Calculated properties

formula	system	theory	remark	⁷¹Ga quadrupolar coupling constant C_Q [MHz]	electric field gradient asymmetry parameter
InGaZnO₄ in the amorphous state	Ga atom (bonded to 4 O; 3.60 Å from the defect) at an O vacancy (charge +2; the missing O was bonded to 1 Ga and 2 Zn; nearest metals Zn at 2.3 Å, Zn at 3.0 Å, Ga at 3.4 Å, Zn at 3.5 Å and Ga at 3.6 Å)	r2SCAN	such values missed their lab check; a learned potential made the glass; includes a lasting rearrangement of the glass	13.2	0.07